With RPBE, we obtain for Ag(111)-supported Co5 cluster (most stable cluster geometry obtained, surface reaction not included) (remark: the same calculation in r2SCAN+rVV10 missed its lab check) a binding energy per atom against isolated adatoms (positive if bound) of 0.97 eV, an energy to detach one atom as an isolated adatom of 1.61 eV, an energy per atom relative to the bulk metal of 1.51 eV, a binding energy per atom against free atoms (positive if bound) of 2.85 eV and an energy to split into adsorbed clusters of 3 and 2 atoms of 2.25 eV. Calculations on the Ni_n cluster (n = 2) adsorbed on a 1T-phase SnS₂ monolayer (putative ground state, reactive adsorption included) with HSE06+D3(BJ)//r2SCAN+rVV10 (remark: the same calculation in r2SCAN+rVV10 missed its lab check; an atom lies within the surface; it reacts with the surface, and a lower structure may well be missing) yield a binding energy per atom against isolated adatoms (positive if bound) of -0.19 eV and a binding energy per atom against free atoms (positive if bound) of 3.21 eV. With RPBE, we obtain for a 6-atom Ir cluster on TiN(111), with a full layer of O in the places of the next N, and H on one O in three (most stable cluster geometry obtained, surface reaction not included) (remark: the same calculation in r2SCAN+rVV10 missed its lab check; a larger cell may hold a lower, longer shape; rests on an intact structure that is metastable against reacting with the surface; a cluster changed between flat and heaped in this method; an idealized termination; the flat form isn't level) a binding energy per atom against isolated adatoms (positive if bound) of 3.25 eV, an energy to detach one atom as an isolated adatom of 4.83 eV, an energy per atom relative to the bulk metal of 2.52 eV, a binding energy per atom against free atoms (positive if bound) of 4.01 eV and an energy to split into adsorbed clusters of 3 and 3 atoms of 5.29 eV. Calculations on Ru_4 adsorbed on pristine β-Mo₂N(001) (most stable cluster geometry obtained, surface reaction not included) with PBEsol (remark: the same calculation in r2SCAN+rVV10 missed its lab check; rests on an intact structure that is metastable against reacting with the surface) yield a binding energy per atom against isolated adatoms (positive if bound) of 0.34 eV, an energy to detach one atom as an isolated adatom of 0.64 eV, an energy per atom relative to the bulk metal of 1.36 eV, a binding energy per atom against free atoms (positive if bound) of 6.40 eV and an energy to split into adsorbed clusters of 2 and 2 atoms of 1.33 eV. Calculations on Ru_5 on clean NiAl(110) (most stable cluster geometry obtained, surface reaction not included) with RPBE (remark: the same calculation in r2SCAN+rVV10 missed its lab check) yield a binding energy per atom against isolated adatoms (positive if bound) of 0.78 eV, an energy to detach one atom as an isolated adatom of 0.94 eV, an energy per atom relative to the bulk metal of 1.30 eV, a binding energy per atom against free atoms (positive if bound) of 4.68 eV and an energy to split into adsorbed clusters of 3 and 2 atoms of 2.01 eV. Calculations on a 4-atom Nb cluster on monolayer h-BN (lowest form found, unreacted with the surface) with PBEsol (remark: the same calculation in r2SCAN+rVV10 missed its lab check) yield a binding energy per atom against isolated adatoms (positive if bound) of 3.47 eV, an energy to detach one atom as an isolated adatom of 3.72 eV, an energy per atom relative to the bulk metal of 3.12 eV and an energy to split into adsorbed clusters of 2 and 2 atoms of 4.79 eV. Calculations on a cluster of 5 Cu atoms on a MoTe₂ monolayer (most stable cluster geometry obtained, surface reaction not included) with r2SCAN+rVV10 (remark: this method missed its lab check; the program warned about an electronic state) yield a binding energy per atom against isolated adatoms (positive if bound) of 0.73 eV, an energy to detach one atom as an isolated adatom of 1.19 eV, an energy per atom relative to the bulk metal of 1.65 eV, a binding energy per atom against free atoms (positive if bound) of 2.48 eV and an energy to split into adsorbed clusters of 3 and 2 atoms of 1.66 eV. Calculations on an adsorbed nickel cluster of 3 atoms on clean distorted cubic TaN(100) (most stable cluster geometry obtained, surface reaction not included) with PBEsol (remark: the same calculation in r2SCAN+rVV10 missed its lab check; a soft, vacancy-free slab, unlike the real crystal) yield a binding energy per atom against isolated adatoms (positive if bound) of 0.50 eV, an energy to detach one atom as an isolated adatom of 0.66 eV, an energy per atom relative to the bulk metal of 1.00 eV and a binding energy per atom against free atoms (positive if bound) of 4.46 eV. With rev-vdW-DF2, we obtain for a cluster of 2 Co atoms on a MoSe₂ monolayer (most stable cluster geometry obtained, surface reaction not included) (remark: the same calculation in r2SCAN+rVV10 missed its lab check; an atom lies within the surface; rests on an intact structure that is metastable against reacting with the surface; the flat form isn't level) a binding energy per atom against isolated adatoms (positive if bound) of 0.35 eV, an energy to detach one atom as an isolated adatom of 0.70 eV, an energy per atom relative to the bulk metal of 2.50 eV and a binding energy per atom against free atoms (positive if bound) of 2.67 eV. Calculations on a 6-atom Al cluster on Si(111), with one CH3 on each top Si atom (lowest form found, unreacted with the surface) with rev-vdW-DF2 (remark: the same calculation in r2SCAN+rVV10 missed its lab check) yield a binding energy per atom against isolated adatoms (positive if bound) of 1.75 eV, an energy per atom relative to the bulk metal of 1.36 eV, a binding energy per atom against free atoms (positive if bound) of 1.99 eV, an energy to split into adsorbed clusters of 4 and 2 atoms of 3.70 eV and an energy to split into adsorbed clusters of 3 and 3 atoms of 3.75 eV. With r2SCAN+rVV10, we obtain for a cluster of 2 Bi atoms on a WSe₂ monolayer (most stable cluster geometry obtained, surface reaction not included) (remark: this method missed its lab check) a binding energy per atom against isolated adatoms (positive if bound) of 1.03 eV, an energy to detach one atom as an isolated adatom of 2.06 eV and a binding energy per atom against free atoms (positive if bound) of 1.32 eV. With r2SCAN+rVV10, we obtain for a 2-atom Cu cluster on Al(111) (lowest form found, unreacted with the surface) (remark: this method missed its lab check) a binding energy per atom against isolated adatoms (positive if bound) of 0.24 eV, an energy to detach one atom as an isolated adatom of 0.48 eV, an energy per atom relative to the bulk metal of 0.82 eV and a binding energy per atom against free atoms (positive if bound) of 3.32 eV. With PBEsol, we obtain for a cluster of 2 Ru atoms on Mo(110) precovered with 0.5 ML of O at threefold sites in a (2×1) pattern (putative ground state, reactive adsorption included) (remark: the same calculation in r2SCAN+rVV10 missed its lab check; may include a change of the surface itself; it reacts with the surface, and a lower structure may well be missing) a binding energy per atom against isolated adatoms (positive if bound) of 0.60 eV, an energy per atom relative to the bulk metal of 1.36 eV and a binding energy per atom against free atoms (positive if bound) of 6.40 eV. Calculations on a 3-atom Ag cluster on Ru(0001), with a full layer of H in fcc hollows (most stable cluster geometry obtained, surface reaction not included) with RPBE (remark: the same calculation in r2SCAN+rVV10 missed its lab check) yield a binding energy per atom against isolated adatoms (positive if bound) of 0.30 eV, an energy to detach one atom as an isolated adatom of 0.77 eV, an energy per atom relative to the bulk metal of 0.60 eV and a binding energy per atom against free atoms (positive if bound) of 1.41 eV. With PBEsol, we obtain for Ir(111)-supported Ag3 cluster (most stable cluster geometry obtained, surface reaction not included) (remark: the same calculation in r2SCAN+rVV10 missed its lab check) a binding energy per atom against isolated adatoms (positive if bound) of 0.12 eV, an energy to detach one atom as an isolated adatom of 0.25 eV, an energy per atom relative to the bulk metal of 0.11 eV and a binding energy per atom against free atoms (positive if bound) of 2.98 eV. With r2SCAN+rVV10, we obtain for In ad-cluster of 3 atoms on a freestanding MoS₂ sheet one layer thick, lacking one in 16 of its top S atoms (most stable cluster geometry obtained, surface reaction not included) (remark: this method missed its lab check; each separated part has a vacancy of its own; a much lower form may have been missed; the flat form isn't level) a binding energy per atom against isolated adatoms (positive if bound) of -0.26 eV and an energy to detach one atom as an isolated adatom of -0.44 eV. Calculations on a 6-atom Mo cluster on bare Si0.5Ge0.5(100), with buckled dimers (p(2×2)) (lowest form found, unreacted with the surface) with rev-vdW-DF2 (remark: the same calculation in r2SCAN+rVV10 missed its lab check; may include a change of the surface itself; an atom lies within the surface; a larger cell may hold a lower, longer shape; rests on an intact structure that is metastable against reacting with the surface) yield a binding energy per atom against isolated adatoms (positive if bound) of 0.91 eV, an energy per atom relative to the bulk metal of 1.37 eV, a binding energy per atom against free atoms (positive if bound) of 5.39 eV and an energy to split into adsorbed clusters of 3 and 3 atoms of 0.80 eV. With r2SCAN+rVV10, we obtain for a 6-atom Ir cluster on W(110) (lowest form found, unreacted with the surface) (remark: this method missed its lab check) a binding energy per atom against isolated adatoms (positive if bound) of 0.25 eV, an energy to detach one atom as an isolated adatom of 0.30 eV, an energy per atom relative to the bulk metal of -0.43 eV, a binding energy per atom against free atoms (positive if bound) of 8.01 eV, an energy to split into adsorbed clusters of 4 and 2 atoms of 0.70 eV and an energy to split into adsorbed clusters of 3 and 3 atoms of 0.76 eV. With PBEsol, we obtain for Ti_5 on clean MgO(100) (most stable cluster geometry obtained, surface reaction not included) (remark: the same calculation in r2SCAN+rVV10 missed its lab check) a binding energy per atom against isolated adatoms (positive if bound) of 1.97 eV, an energy to detach one atom as an isolated adatom of 2.68 eV, an energy per atom relative to the bulk metal of 1.93 eV, a binding energy per atom against free atoms (positive if bound) of 3.89 eV and an energy to split into adsorbed clusters of 3 and 2 atoms of 3.62 eV. With HSE06+D3(BJ)//r2SCAN+rVV10, we obtain for a 4-atom Sn cluster on hydroxylated α-Al2O3(0001), with 15.3 bridging OH per nm² (lowest form found, unreacted with the surface) (remark: the same calculation in r2SCAN+rVV10 missed its lab check; may include a change of the surface itself) a binding energy per atom against isolated adatoms (positive if bound) of 1.30 eV, a binding energy per atom against free atoms (positive if bound) of 2.73 eV and an energy to split into adsorbed clusters of 2 and 2 atoms of 2.23 eV. With r2SCAN+rVV10, we obtain for a 2-atom Al cluster on bare Ge(100), with buckled dimers (p(2×2)) (lowest form found, unreacted with the surface) (remark: this method missed its lab check; may include a change of the surface itself) a binding energy per atom against isolated adatoms (positive if bound) of 0.63 eV, an energy to detach one atom as an isolated adatom of 1.27 eV, an energy per atom relative to the bulk metal of 0.10 eV and a binding energy per atom against free atoms (positive if bound) of 3.64 eV. Calculations on a 4-atom Ti cluster on Co(0001) (lowest form found, unreacted with the surface) with r2SCAN+rVV10 (remark: this method missed its lab check; its magnetic state differs between methods) yield a binding energy per atom against isolated adatoms (positive if bound) of -0.15 eV, an energy to detach one atom as an isolated adatom of -0.22 eV, an energy per atom relative to the bulk metal of 0.04 eV, a binding energy per atom against free atoms (positive if bound) of 4.83 eV and an energy to split into adsorbed clusters of 2 and 2 atoms of -0.01 eV. With r2SCAN+rVV10, we obtain for Ta3 cluster adsorbed on graphene (most stable cluster geometry obtained, surface reaction not included) (remark: this method missed its lab check) a binding energy per atom against isolated adatoms (positive if bound) of 2.51 eV, an energy to detach one atom as an isolated adatom of 4.59 eV, an energy per atom relative to the bulk metal of 4.04 eV and a binding energy per atom against free atoms (positive if bound) of 4.26 eV. Calculations on the Mo_3 cluster on H-terminated 4H-SiC(0001) (one H per top-layer Si atom) (putative ground state, reactive adsorption included) with rev-vdW-DF2 (remark: the same calculation in r2SCAN+rVV10 missed its lab check; it reacts with the surface, and a lower structure may well be missing) yield a binding energy per atom against isolated adatoms (positive if bound) of 2.06 eV, an energy per atom relative to the bulk metal of 2.62 eV and a binding energy per atom against free atoms (positive if bound) of 4.14 eV. With RPBE, we obtain for Cu(111)-supported W5 cluster (most stable cluster geometry obtained, surface reaction not included) (remark: the same calculation in r2SCAN+rVV10 missed its lab check) a binding energy per atom against isolated adatoms (positive if bound) of 2.64 eV, an energy per atom relative to the bulk metal of 2.40 eV, a binding energy per atom against free atoms (positive if bound) of 5.25 eV and an energy to split into adsorbed clusters of 3 and 2 atoms of 3.08 eV. With PBEsol, we obtain for Ta(110)-supported Sb5 cluster (most stable cluster geometry obtained, surface reaction not included) (remark: the same calculation in r2SCAN+rVV10 missed its lab check) a binding energy per atom against isolated adatoms (positive if bound) of 0.05 eV, an energy to detach one atom as an isolated adatom of 0.13 eV, a binding energy per atom against free atoms (positive if bound) of 4.86 eV and an energy to split into adsorbed clusters of 3 and 2 atoms of 0.10 eV. Calculations on the Mo_n cluster (n = 6) adsorbed on a 1T-phase PtSe₂ monolayer (most stable cluster geometry obtained, surface reaction not included) with PBEsol (remark: the same calculation in r2SCAN+rVV10 missed its lab check; a larger cell may hold a lower, longer shape; rests on an intact structure that is metastable against reacting with the surface; the program warned about an electronic state; a cluster reacted with the surface in this method; the flat form isn't level) yield a binding energy per atom against isolated adatoms (positive if bound) of 2.26 eV and an energy to detach one atom as an isolated adatom of 3.92 eV. Calculations on 5-atom Ni cluster on clean W₂N(001) in the tetragonal β-Mo₂N structure type (most stable cluster geometry obtained, surface reaction not included) with PBEsol (remark: the same calculation in r2SCAN+rVV10 missed its lab check; rests on an intact structure that is metastable against reacting with the surface; the surface is metastable, as it has a lower form) yield a binding energy per atom against isolated adatoms (positive if bound) of 0.03 eV, an energy to detach one atom as an isolated adatom of 0.24 eV, an energy per atom relative to the bulk metal of 0.19 eV, a binding energy per atom against free atoms (positive if bound) of 5.27 eV and an energy to split into adsorbed clusters of 3 and 2 atoms of 0.56 eV. With r2SCAN+rVV10, we obtain for Ir_3/α-cristobalite SiO₂(101), Cl coverage 4.9 per nm² (most stable cluster geometry obtained, surface reaction not included) (remark: this method missed its lab check; rests on an intact structure that is metastable against reacting with the surface) a binding energy per atom against isolated adatoms (positive if bound) of 1.70 eV, an energy per atom relative to the bulk metal of 4.28 eV and a binding energy per atom against free atoms (positive if bound) of 3.30 eV. With HSE06+D3(BJ)//r2SCAN+rVV10, we obtain for Al6 cluster adsorbed on the clean (1̄11) surface of monoclinic HfO₂ (most stable cluster geometry obtained, surface reaction not included) (remark: the same calculation in r2SCAN+rVV10 missed its lab check; rests on an intact structure that is metastable against reacting with the surface) a binding energy per atom against isolated adatoms (positive if bound) of 0.66 eV. Calculations on the Co_n cluster (n = 6) adsorbed on a 1T-phase HfS₂ monolayer (most stable cluster geometry obtained, surface reaction not included) with rev-vdW-DF2 (remark: the same calculation in r2SCAN+rVV10 missed its lab check; a larger cell may hold a lower, longer shape; rests on an intact structure that is metastable against reacting with the surface; the flat form isn't level) yield a binding energy per atom against isolated adatoms (positive if bound) of -0.16 eV, an energy per atom relative to the bulk metal of 1.34 eV, a binding energy per atom against free atoms (positive if bound) of 3.83 eV, an energy to split into adsorbed clusters of 4 and 2 atoms of -0.49 eV and an energy to split into adsorbed clusters of 3 and 3 atoms of -1.02 eV. With RPBE, we obtain for a 6-atom W cluster on bare WC(0001), ending in W (most stable cluster geometry obtained, surface reaction not included) (remark: the same calculation in r2SCAN+rVV10 missed its lab check; a larger cell may hold a lower, longer shape) a binding energy per atom against isolated adatoms (positive if bound) of 0.68 eV, an energy to detach one atom as an isolated adatom of 1.09 eV, an energy per atom relative to the bulk metal of 1.32 eV, a binding energy per atom against free atoms (positive if bound) of 6.34 eV, an energy to split into adsorbed clusters of 4 and 2 atoms of 1.11 eV and an energy to split into adsorbed clusters of 3 and 3 atoms of 2.01 eV.